Computed values

a-SiO2 with an OH site density of 4.1 sites/nm², reaction O-H* + MoO2Cl2 → O-MoO2Cl* + HCl at a full inhibitor layer of butylphosphonic acid (bound by BuPO3H2 + OH* → PC4H10O3* + H2O; 3.4 per nm²), 1.45 nm² cell, gas at 10 Pa by transition-state theory on r²SCAN+rVV10 (remark: not checked against measurements; an unconfirmed saddle; one patch of a glass that a learned potential made; the slab has a lower form; with estimated vibrations) => log10 of the prefactor of the reaction from the adsorbed state in s⁻¹ (400 °C) 13.2, log10 of the rate constant of the reaction from the adsorbed state in s⁻¹ (400 °C) -2.6
amorphous Si3N4 with 4.3×10¹⁴ cm⁻² NH2 and 4.3×10¹⁴ cm⁻² NH, reaction N-H* + Mo(NtBu)2(NMe2)2 → N-Mo(NtBu)2(NMe2)* + HNMe2 (Mo(NtBu)2(NMe2)2 = bis(tert-butylimido)bis(dimethylamido)molybdenum) at a full inhibitor layer of acetylacetone (enol) (bound by Hacac + NH2* → C5H7O2* + NH3; 3.4 per nm²), 1.16 nm² cell, gas at 10 Pa by transition-state theory on r²SCAN+rVV10 (remark: not checked against measurements; crowded by its periodic images; from a constrained structure, not a true saddle; its edge-sharing tetrahedra may be unusually reactive; one patch of a glass that a learned potential made; the slab has a lower form; with estimated vibrations) => log10 of the prefactor of the reaction from the adsorbed state in s⁻¹ (250 °C) 10.7, log10 of the rate constant of the reaction from the adsorbed state in s⁻¹ (250 °C) -59.0
W(110) (clean surface), reaction [C2H5O]* + Hf(NEtMe)4 → NEtMe* + [C2H5O]Hf(NEtMe)3 (Hf(NEtMe)4 = tetrakis(ethylmethylamido)hafnium) at a full inhibitor layer of ethanol (bound by EtOH → C2H5O* + ½ H2; 6.7 per nm²), 1.48 nm² cell, gas at 10 Pa by transition-state theory on r²SCAN+rVV10 (remark: not checked against measurements; a structure isn't fully relaxed; an inhibitor lifts off the surface, over an unknown barrier; from a constrained structure, not a true saddle; with estimated vibrations) => log10 of the prefactor of the reaction from the adsorbed state in s⁻¹ (250 °C) 9.4, log10 of the rate constant of the reaction from the adsorbed state in s⁻¹ (250 °C) -35.8
TiN (100), bare, reaction Ru(EtCp)(dmpd) → Ru(dmpd)* + EtCp* (Ru(EtCp)(dmpd) = (2,4-dimethylpentadienyl)(ethylcyclopentadienyl)ruthenium) at a full inhibitor layer of butylphosphonic acid (bound by BuPO3H2 → PC4H10O3* + ½ H2; 5.6 per nm²), 1.78 nm² cell, gas at 10 Pa by transition-state theory on r²SCAN+rVV10 (remark: not checked against measurements; a surface atom is drawn up, over an unknown barrier; from a constrained structure, not a true saddle; its electronic state is in doubt; with estimated vibrations) => log10 of the prefactor of the reaction from the adsorbed state in s⁻¹ (250 °C) 13.9, log10 of the rate constant of the reaction from the adsorbed state in s⁻¹ (250 °C) -93.3
bare Ru(0001), reaction HfCl4 → HfCl3* + Cl* at a full inhibitor layer of CF3COOH (bound by CF3COOH → C2O2F3* + ½ H2; 6.3 per nm²), 1.57 nm² cell, gas at 10 Pa by transition-state theory on r²SCAN+rVV10 (remark: not checked against measurements; the inhibitors move aside, over an unknown barrier; with estimated vibrations) => log10 of the prefactor of the reaction from the adsorbed state in s⁻¹ (250 °C) 12.0, log10 of the rate constant of the reaction from the adsorbed state in s⁻¹ (250 °C) -8.6
a-HfO2 with an OH site density of 6.7 sites/nm², reaction HCOOH → O2CH* + H* (by O-H scission), 1.19 nm² cell, gas at 10 Pa by transition-state theory on r²SCAN+rVV10 (remark: this method missed its lab check on sticking probabilities; one patch of a glass that a learned potential made; the saddle may be that of another motion; with estimated vibrations) => log10 of the prefactor of the reaction from the adsorbed state in s⁻¹ (250 °C) 13.0, log10 of the rate constant of the reaction from the adsorbed state in s⁻¹ (250 °C) 9.1
a-Al2O3 with an OH site density of 7.2 sites/nm², reaction O-H* + WF6 → O-WF5* + HF at a full inhibitor layer of aniline (bound by aniline + OH* → C6H6N* + H2O; 4.5 per nm²), less one molecule per cell,, 1.11 nm² cell, gas at 10 Pa by transition-state theory on r²SCAN+rVV10 (remark: not checked against measurements; from a constrained structure, not a true saddle; one patch of a glass that a learned potential made; the slab has a lower form; the true top may be higher; with estimated vibrations) => log10 of the prefactor of the reaction from the adsorbed state in s⁻¹ (400 °C) 13.3, log10 of the rate constant of the reaction from the adsorbed state in s⁻¹ (400 °C) 0.6
Mo(110) (clean surface), reaction Ru(EtCp)2 → Ru(EtCp)* + EtCp* (Ru(EtCp)2 = bis(ethylcyclopentadienyl)ruthenium) at a full inhibitor layer of butylphosphonic acid (bound by BuPO3H2 → PC4H10O3* + ½ H2; 5.9 per nm²), 1.54 nm² cell, gas at 10 Pa by transition-state theory on r²SCAN+rVV10 (remark: not checked against measurements; a structure isn't fully relaxed; a surface atom is drawn up, over an unknown barrier; from a constrained structure, not a true saddle; its electronic state is in doubt; with estimated vibrations) => log10 of the prefactor of the reaction from the adsorbed state in s⁻¹ (250 °C) 12.9, log10 of the rate constant of the reaction from the adsorbed state in s⁻¹ (250 °C) -76.1